[HSE06] Li2MgSi (F-43m), V_{Mg}^{0} center, 64-atom supercell: highest spin magnetic moment among all atomic sites = 0.052 Bohr magnetons
[r2SCAN] Mg2Sc2MnS6 (C2/m), (110) surface, 15.7 Å film: highest spin magnetic moment among all atomic sites = 4.446 Bohr magnetons
[PBEsol] NdH2O2Cl (P21/m), (010) surface, 5.7 Å film: highest spin magnetic moment among all atomic sites = 2.924 Bohr magnetons
[HSE06] BaRhBiO6 (P312), (11-20) surface, 10.8 Å film: highest spin magnetic moment among all atomic sites = 0.614 Bohr magnetons, computed minimum vertical band gap = 1.387 eV
[PBEsol] Rb2K2BeAs2, (11-20) film, about 8 Å thick (on the ordered crystal's own axes), with Fe for the outermost Be: highest spin magnetic moment among all atomic sites = 3.056 Bohr magnetons
[r2SCAN] MgGd3AlS7 (P63): highest spin magnetic moment among all atomic sites = 7.004 Bohr magnetons
[PBEsol+SOC] PdFeCl4 (I-4): highest spin magnetic moment among all atomic sites = 3.487 Bohr magnetons, maximum absolute m_orb over all atomic sites = 0.067 Bohr magnetons
[optB86b-vdW+U+SOC] Na2UO3(0 1 0) surface (C2/m), 5.1 Å thick: highest spin magnetic moment among all atomic sites = 1.446 Bohr magnetons, maximum absolute m_orb over all atomic sites = 1.448 Bohr magnetons
[r2SCAN] wolframite-type iron(II) molybdate(0 0 1) surface (P2/c), 4.9 Å thick: highest spin magnetic moment among all atomic sites = 3.352 Bohr magnetons
[HSE12s] LaNiO6I(11-20) surface (P312), 10.4 Å thick: highest spin magnetic moment among all atomic sites = 1.146 Bohr magnetons
[r2SCAN+rVV10] RbMgCrF6 (P312): highest spin magnetic moment among all atomic sites = 2.554 Bohr magnetons
[LDA] UNi4In (F-43m) (remark: doubtful): highest spin magnetic moment among all atomic sites = 0.001 Bohr magnetons
[PBEsol] Sr4IrO6 (R-3c): highest spin magnetic moment among all atomic sites = 0.435 Bohr magnetons
[r2SCAN] tungsten trioxide (P-421m), Ir_{W} center, 1 of 8 replaced (remark: doubtful): highest spin magnetic moment among all atomic sites = 1.014 Bohr magnetons
[TASK] hexagonal lithium manganese borate (remark: not the ground state): highest spin magnetic moment among all atomic sites = 4.618 Bohr magnetons
[r2SCAN] CrAsTe (Pca21): highest spin magnetic moment among all atomic sites = 3.124 Bohr magnetons
[PBEsol] CsHSe (R3m), H_{i}^{0} center, 36-atom supercell (remark: doubtful: two programs disagree under PBEsol): highest spin magnetic moment among all atomic sites = 0.294 Bohr magnetons
[r2SCAN+rVV10] strontium iron niobate(0 1 0) surface (P21/c), 8.3 Å thick (remark: not the ground state): highest spin magnetic moment among all atomic sites = 4.039 Bohr magnetons
[PBEsol] KRuTeO6(11-20) surface (P312), 10.4 Å thick (remark: not the ground state): highest spin magnetic moment among all atomic sites = 1.341 Bohr magnetons
[PBEsol+SOC] TaVFe4 (F-43m) (remark: doubtful: the result may owe much to the strain of another method's geometry): highest spin magnetic moment among all atomic sites = 1.625 Bohr magnetons
[r2SCAN] HfVO4, (001)-cut slab, ~10 Å slab cut parallel to {110} of the tetragonal parent structure, with Se occupying the outermost O sites: highest spin magnetic moment among all atomic sites = 1.767 Bohr magnetons
[MS1] MnZn2WO6 (R3) (remark: not the ground state): highest spin magnetic moment among all atomic sites = 4.495 Bohr magnetons
[HSE06] Rb2ReFCl5 (I4mm), V_{F}^{0} center, 36-atom supercell (remark: doubtful: the result may have an error that comes from the set-up or the analysis): highest spin magnetic moment among all atomic sites = 2.662 Bohr magnetons
[PBEsol] SrVZnF6 (P312): highest spin magnetic moment among all atomic sites = 2.353 Bohr magnetons